Computed values

r²SCAN+rVV10 predicts that Rb2As3 in Fmmm has a vibrational free energy at 50 K of 19 meV/atom, a vibrational free energy at 100 K of 10 meV/atom, a vibrational free energy at 200 K of -21 meV/atom, a vibrational free energy at 298 K of -64 meV/atom, a vibrational free energy at 600 K of -239 meV/atom and a vibrational free energy at 1000 K of -531 meV/atom.

r2SCAN gives AgMgF6 in P-1 (absolute temperature 300 K) an a-axis phonon thermal conductivity κph of 5.2 W/(m K), a lattice thermal conductivity along the b axis of 5.3 W/(m K) and a lattice thermal conductivity along [001] of 6.8 W/(m K).

r2SCAN predicts that AgB4O6F in C2 (remark: signs depend on the cell's orientation) has a d16 (SHG) of 1.31 pm/V, a d22 (SHG) of -1.24 pm/V, a d14 (SHG) of -0.17 pm/V and a d23 (SHG) of -0.08 pm/V.

r²SCAN+rVV10 gives Rb2S in Pnma (at 300 K) a median mean free path of heat carriers of 5.9 nm, a median heat-carrier speed of 1.4 km/s and a median lifetime of the phonons responsible for heat conduction of 4.2 ps.

r²SCAN+SOC gives electrons in the conduction band of double perovskite Ba2SmSbO6 an absolute Seebeck coefficient S(T = 600 K) at doping level N = 1e+18 cm⁻³ of -518 μV K⁻¹, an absolute Seebeck coefficient S(T = 600 K) at doping level N = 1e+19 cm⁻³ of -328 μV K⁻¹, an absolute Seebeck coefficient S(T = 600 K) at doping level N = 1e+20 cm⁻³ of -181 μV K⁻¹ and an absolute Seebeck coefficient S(T = 600 K) at doping level N = 1e+21 cm⁻³ of -82 μV K⁻¹.

HSE06+SOC predicts that electrons in ScAlCO in P63mc has a maximum power factor divided by relaxation time at 300 K with a Seebeck coefficient magnitude of at least 100 μV/K of 20 ×10¹⁰ W/(m K² s).

r2SCAN predicts that S12A7 (Sr12Al14O33) in I-4 has a formation enthalpy of -3.3 eV per atom.

r²SCAN+U and HSE06 gives Mn2ZrWO8 in Cmmm a frequency of the highest polar LO mode of 796 cm-1.

r²SCAN+U gives Na2Ti3Cl8 in C2/m (absolute temperature 300 K) a size of cubic forces relative to harmonic forces in per cent for classical thermal motion of 25, a percent 4-phonon contribution to τ⁻¹ of heat-carrying phonons of 10 and a percentage of lattice thermal conductivity from wave-like tunnelling of 14.

r2SCAN predicts that Li2TaNbO6 in P4mm has a Kurtz–Perry effective second-harmonic generation coefficient dKP of 9.51 pm/V, a largest nonlinear optical coefficient d with fundamental and second harmonic polarised in the same direction of 11.4 pm/V and a Miller's delta of 0.296 pm/V.

r²SCAN and HSE06 gives BaY(PO4)2 in C2/m a frequency of the highest polar LO mode of 1186 cm-1.

r²SCAN+U predicts that Ni2GeO4 in Fd-3m has a largest phonon frequency in the Brillouin zone of 770 cm-1, an average phonon frequency ⟨ω⟩ of 386 cm-1, a Debye temperature from the first moment of the phonon density of states of 741 K, a largest phonon band gap of 140 cm-1, a ZPE of 71.8 meV/atom and a mass-specific isochoric heat capacity at 298 K of 0.509 J g⁻¹ K⁻¹.

r²SCAN+U predicts that BaLa4Cu4FeO13 in P4/m has a root-mean-square displacement of iron along the c axis at 298 K of 0.054 Å, a r.m.s. amplitude of thermal vibration of Fe transverse to the c-axis at T = 298 K of 0.064 Å, a root-mean-square displacement of oxygen along the c axis at 298 K of 0.088 Å and a r.m.s. amplitude of thermal vibration of O transverse to the c-axis at T = 298 K of 0.095 Å.

HSE06+SOC gives electrons in CaPtP in Pmc21 an absolute Seebeck coefficient S(T = 600 K) at doping level N = 1e+18 cm⁻³ of -22 μV K⁻¹, an absolute Seebeck coefficient S(T = 600 K) at doping level N = 1e+19 cm⁻³ of -38 μV K⁻¹, an absolute Seebeck coefficient S(T = 600 K) at doping level N = 1e+20 cm⁻³ of -125 μV K⁻¹ and an absolute Seebeck coefficient S(T = 600 K) at doping level N = 1e+21 cm⁻³ of -61 μV K⁻¹.

r2SCAN gives barylite (BaBe2Si2O7) in Pnma a mass-specific isochoric heat capacity at 298 K of 0.563 J g⁻¹ K⁻¹.

r2SCAN gives aluminum selenide (Al2Se3) in Cc an rms displacement of Al along the a axis at 298 K of 0.105 Å, an rms displacement u_rms of Al along [010] at T = 298 K of 0.104 Å, a root-mean-square displacement of aluminum along the c axis at 298 K of 0.101 Å, an rms displacement of Se along the a axis at 298 K of 0.110 Å, an rms displacement u_rms of Se along [010] at T = 298 K of 0.108 Å and a root-mean-square displacement of selenium along the c axis at 298 K of 0.114 Å.